Calculations on the reaction PH3(g) → PH2* + H* (dissociative adsorption) at the two atoms of one dimer (bare Si and bare Si) on otherwise H-passivated Si(001)-2×1 surface (cell cross-section 2.36 nm² parallel to the surface) with r²SCAN+rVV10 yield a zero-point energy correction to the activation energy from the adsorbed state of -0.10 eV, a ZPE correction to the apparent activation barrier, measured from the separated reactants of 0.00 eV, a zero-point energy correction to the adsorption energy before reaction of 0.10 eV and a ZPE contribution to the overall reaction energy, from the separated reactants to the product of 0.06 eV.